Within r²SCAN, MgRe2N4 [Cmm2] is found to have a decomposition energy (negative if stable) of 14 meV/atom.
Within r²SCAN+rVV10, Ba3ScRuAsO4 [P4/nmm] is found to have a decomposition energy (negative if stable) of 13 meV/atom and a Fermi-level density of states of 0.09 per eV per atom.
Ba4CaO5 [R-3m] was studied in r²SCAN+rVV10, where its decomposition energy (negative if stable) equals 46 meV/atom.
Within r²SCAN, Li<sub>8</sub>PbBi<sub>2</sub>ZnO<sub>12</sub> [#3] is found to have a decomposition energy (negative if stable) of 17 meV/atom.
Ba<sub>4</sub>Au<sub>2</sub>Sc<sub>2</sub>HfO<sub>8</sub> [#139] was studied in r²SCAN, where its decomposition energy (negative if stable) equals 20 meV/atom.
In<sub>5</sub>Al<sub>7</sub>N<sub>7</sub> [#156] was studied in r²SCAN, where its decomposition energy (negative if stable) equals 50 meV/atom and its Fermi-level density of states equals 0.12 per eV per atom.
Within r²SCAN, Hf<sub>3</sub>SnO<sub>8</sub> [#15] is found to have a decomposition energy (negative if stable) of 36 meV/atom.
Within r²SCAN, Mo<sub>3</sub>As [#223] is found to have a decomposition energy (negative if stable) of 160 meV/atom and a Fermi-level density of states of 0.57 per eV per atom.